At the r2SCAN level, CaNiIn intermetallic in Pnma, No. 62 shows a Ca 3d partial density of states at the Fermi level per eV per Ca atom of 0.34, a Ni 3d partial density of states at the Fermi level per eV per Ni atom of 0.50, an In 5s partial density of states at the Fermi level per eV per In atom of 0.037 and an In 5p partial density of states at the Fermi level per eV per In atom of 0.60.